DFT results

[transition-state theory on ωB97M-V//r2SCAN+rVV10] amorphous SiO2 surface bearing 4.1 OH groups per nm², reaction OH* + EtOH → OEt* + H2O (EtOH = ethanol), 1.45 nm² cell, gas at 10 Pa (remark: r2SCAN+rVV10 missed its lab check on sticking probabilities; a higher saddle may lie on the way; one patch of a glass that a learned potential made; the saddle covers only part of the step; the slab has a lower form): Arrhenius activation energy of the reaction from the adsorbed state (250 °C) = 1.32 eV, log10 of the rate constant of the reaction from the adsorbed state in s⁻¹ (250 °C) = -1.2, log10 of the reverse rate constant in s⁻¹ (250 °C) = 4.2, log10 of the reaction probability per collision (250 °C) = -9.9